Simulation summary

Zr-Ir-Zn-Sn compound ZrIr4Zn2Sn (P4/mmm, No. 123) by r2SCAN → states at the Fermi level 0.25 per eV per atom